Q: What does r2SCAN+rVV10 give for the band of the C-H stretch of CH3 bonded to N (the higher in wavenumber of 2 such; 2 modes per cell) at the reacting site after the step Ge-H* + SiMe3(NMe2) → Ge-NMe2* + SiHMe3 on H–Ge(100)(2×1) with one Ge–H bond per dimer atom (1.3 nm² surface cell) (remark: the product may have lower forms)?
A: The intensity-weighted average harmonic wavenumber is 3008 1/cm, the 0→1 transition wavenumber (Morse oscillator estimate) is 2878 1/cm and the harmonic band position after H → D exchange is 2215 1/cm.

Q: What does r2SCAN + Boltzmann transport with a constant mean free path give for In9Ni2K (P6/mmm, #191) (crystal structure from r2SCAN) (remark: not checked against measurements)?
A: The three-axis average of the transverse orbital MR at a field-mean free path product of 100 T nm is 3.0 %, the three-axis average of the transverse orbital MR at a field-mean free path product of 1000 T nm is 69 %, the orbital Δρ/ρ (B ∥ I, three-axis average, Bℓ = 100 T nm) is 1.3 % and the orbital Δρ/ρ (B ∥ I, three-axis average, Bℓ = 1000 T nm) is 21 %.

Task: estimate the r2SCAN-D4//ωB97X-D3(BJ) result for the gas-phase dissociative ionization e⁻ + IrCp(CO) → IrCp⁺ + CO + 2 e⁻ (remark: not checked against measurements; a ground state's spin is unsure).
Answer: thermodynamic energy threshold E_thr at 0 K 9.91 eV

Q: What does PBEsol give for H at an interstitial site (H_i) in cubic BAs (F-43m, #216) (lowest-energy structure on the migration pathway) (remark: not checked against measurements)?
A: The relaxation volume of the defect with charge +1, electron chemical potential at the VBM is 7.5 Å^3 and the trace of the relaxation volume tensor for q = +1, EF at the CBM is 6.4 Å^3.

Task: estimate the r2SCAN result for an O atom (bonded to 2 In, 1 Ga and 1 Zn; 2.65 Å from the defect) at interstitial H (charge +1; as a hydroxyl; nearest metals Zn at 2.5 Å, Zn at 2.5 Å, In at 2.6 Å, In at 2.8 Å and In at 3.1 Å) in non-crystalline InGaZnO4 (remark: such values missed their lab check; a learned potential made the glass; includes a lasting rearrangement of the glass).
Answer: oxygen-17 quadrupolar coupling C_Q -3.35 MHz and η (EFG) 0.23

Task: estimate the transition-state theory on HSE06-D3(BJ)//r2SCAN+rVV10 with a CCSD(T) cluster correction result for the etch step (*O)3Si(CH3) + HF(g) + H2O(g) → (*O)3SiF + CH4(g) + H2O(g) (HF replacing CH3, with H2O as the proton's relay) on amorphous SiO2 surface bearing 4.1 Si-CH3 groups per square nanometer (reacting Si initially has nearest neighbors O at 1.61, 1.64 and 1.66 Å and C at 1.84 Å and loses its bond to the one at 1.84 Å, 1.45 nm² cell) (remark: r2SCAN+rVV10 missed its lab check on barriers; a lower path may exist; may include the release of crowding strain; one patch of a glass that a learned potential made; one site of one small amorphous model).
Answer: log base 10 of the per-second reaction rate constant of the adsorbed species at 25 °C -32.3, log base 10 of the per-second reaction rate constant of the adsorbed species at 250 °C -13.5 and log base 10 of the per-second reaction rate constant of the adsorbed species at 600 °C -3.6

Task: estimate the r2SCAN-D4//ωB97X-D3(BJ) result for the gas-phase DEA reaction BH2Br + e⁻ → BHBr⁻ + H (remark: not checked against measurements).
Answer: thermodynamic energy threshold E_thr at 0 K 3.56 eV

Q: What does r2SCAN+rVV10 give for wurtzite-structure AlN containing 4.17 at.% magnesium and 4.17 at.% hafnium relative to total cations (zero pressure, one Al44Mg2Hf2N48 SQS)?
A: The longitudinal wave velocity along the c axis at constant electric displacement is 10.09 km/s.

Task: estimate the B3LYP-D4/C-PCM result for the fourth intermediate in the aqueous cleavage of the Si-N bond of Si(NH2)2F-NHSiH3 (a cluster model of silicon nitride) by HF2⁻ (1 further explicit water, etchant at 1 mol/L, associative path; at this point: adduct).
Answer: r(Si–N_leaving) 1.985 Å

Q: What does RPBE on r2SCAN geometries give for Ru diffusing by the vacancy mechanism in TaSi2 (P6222, #180) (replacing tantalum, with a tantalum-site vacancy as its partner) (remark: not checked against measurements)?
A: The Eb(solute–vacancy), with Eb > 0 for attraction is 0.28 eV.

Task: estimate the r2SCAN result for o-HfO2:Zr (Pca2₁, 75% of cations) with the dopants filling successive neighbouring cation planes stacked along [100] (mechanically free Zr24Hf8O64 cell, single-domain switching by way of Pbcm, oxygen traversing the cation layers) (remark: not checked against measurements).
Answer: ferroelectric switching energy barrier 151.8 meV per formula unit, end-point energy difference of the switching path (final minus initial) at fixed dopant arrangement 0.0 meV per formula unit and switched charge density along c divided by two (Ps) 68.0 μC/cm2

Task: estimate the LDA result for Pca2₁ HfO2 with 6.25% Y on cation sites, compensated by vacancies on 1.56% of O sites (ε_biax = +2%, (111) film, one Hf30Y2O63 SQS, monodomain, axes: 1 long, 3 along P (P = 0 in fluorite)) (remark: not checked against measurements).
Answer: elastic modulus C11 345 GPa, elastic modulus C22 385 GPa, elastic modulus C33 382 GPa, elastic modulus C23 122 GPa, elastic modulus C13 104 GPa and elastic modulus C12 131 GPa